silver impurity in the Σ = 5 (001) twist grain boundary of bcc molybdenum, substituting for Mo, 1.01 solute atoms per nm² by r2SCAN meta-GGA => shortest Ag–Mo interatomic distance 2.58 Å, Bader charge qB of the Ag impurity -0.66 e, expansion normal to the boundary relative to the clean boundary 0.02 Å